DFT results

- Zr2Ti2S7Se (space group Cm): DFT-PBEsol E_form -1.4 eV atom⁻¹
- calcium cadmium copper oxide (Ca2CdCuO4) (space group Cmmm, #65): TM reflectance (589 nm) 23.92 %, 589 nm refractive index 2.080, extinction coefficient at 589 nm 1.204, 193 nm refractive index 1.887, extinction coefficient at 193 nm 0.877
- manganese tin sulfide (MnSnS4) (space group P2/m, #10), ferromagnetically ordered: MS2 magnetic moment per atom 0.5 μ_B/atom
- chromium hafnium fluoride (CrHfF6) (space group I4/mmm, #139), alternating spin-up and spin-down (101) planes: DFT-HSE06 (remark: doubtful: it includes the strain energy of another functional's geometry) E − E(FM start) -2.74 meV per Cr atom